r²SCAN+rVV10 predicts that Sn3As4 (P-43m) has a cv at 298 K of 0.254 kJ/(kg K).

r2SCAN meta-GGA gives Li4As2O7 (P-1) a cv at 298 K of 0.780 kJ/(kg K).

r²SCAN+rVV10 predicts that spinel Y2CdSe4 has a cv at 298 K of 0.277 kJ/(kg K).

r²SCAN+rVV10 gives PtH2Cl6 (C2/c) a cv at 298 K of 0.460 kJ/(kg K).

r2SCAN meta-GGA gives Ag2TiSiO5 (P4/nmm) a cv at 298 K of 0.451 kJ/(kg K).

r2SCAN meta-GGA predicts that K2BiF5 (Pnma) has a cv at 298 K of 0.481 kJ/(kg K).

r²SCAN+rVV10 predicts that La3AlS6 (Cmc21) has a cv at 298 K of 0.357 kJ/(kg K).

r²SCAN+rVV10 predicts that Ba3In2P4 (Pnnm) has a cv at 298 K of 0.277 kJ/(kg K).

r2SCAN meta-GGA gives tetragonal ZrO2 a cv at 298 K of 0.459 kJ/(kg K).

r2SCAN meta-GGA gives Ca3BiO3Cl3 (Pnma) a cv at 298 K of 0.453 kJ/(kg K).

r2SCAN meta-GGA gives CdGeN2 (Pna21) a cv at 298 K of 0.345 kJ/(kg K).

r2SCAN meta-GGA predicts that BaNd2MnS5 (I4/mcm) has a cv at 298 K of 0.327 kJ/(kg K).

r²SCAN+U predicts that FeTi4(PO4)6 (P-1) has a cv at 298 K of 0.687 kJ/(kg K).

r2SCAN meta-GGA gives Zn(IO3)2 (P21) a cv at 298 K of 0.422 kJ/(kg K).

r²SCAN+rVV10 gives CuBe2GaTe4 (I-42m) a cv at 298 K of 0.271 kJ/(kg K).

r²SCAN+rVV10 gives C5H6LiN3O3 (P21/c) a cv at 298 K of 1.18 kJ/(kg K).

r2SCAN meta-GGA gives Ba(IO3)2 (C2/c) a cv at 298 K of 0.364 kJ/(kg K).

r2SCAN meta-GGA gives BiRuSe (P21/c) a cv at 298 K of 0.181 kJ/(kg K).

r2SCAN meta-GGA gives Mg4GeSi (R-3m) a cv at 298 K of 0.688 kJ/(kg K).

r2SCAN meta-GGA gives Th2PON (P3m1) a cv at 298 K of 0.205 kJ/(kg K).

r²SCAN+rVV10 gives AuInSe2 (I-42m) a cv at 298 K of 0.204 kJ/(kg K).

r2SCAN meta-GGA gives Mg2PN3 (Cmc21) a cv at 298 K of 0.774 kJ/(kg K).

r²SCAN+rVV10 gives EuIBr (Pnma) a cv at 298 K of 0.205 kJ/(kg K).

r2SCAN meta-GGA gives YMgCuP2 (P3m1) a cv at 298 K of 0.472 kJ/(kg K).